{"compound": "TiFe2Co4Al", "space_group": "P4/mmm", "method": "r2SCAN meta-GGA", "density [g/cm³]": 7.38, "energy above competing phases [meV/atom]": 59, "cohesive energy [eV/atom]": 4.92, "states at Fermi level [per eV per atom]": 0.22}
{"compound": "KTeO3", "space_group": "R3", "method": "r2SCAN+rVV10", "density [g/cm³]": 4.43, "cohesive energy [eV/atom]": 3.80}